DFT results

| compound | symmetry | system | functional | calculated widest gap in the density of states around EF [eV] | calculated energy of the lowest unoccupied state relative to the highest occupied state [eV] |
|---|---|---|---|---|---|
| Si3GeO8 | Cmmm, #65 | neutral vacant oxygen site (Va_O) (site 2 of 3), 24-atom cell | r²SCAN | 4.131 | 4.131 |